According to BLYP, δ-Er2S3 (P21/m) (remark: 4f levels left out) has a theoretical min. direct gap of 1.67 eV. When it is measured, the band gap is 2.58 eV (monoclinic, single crystal).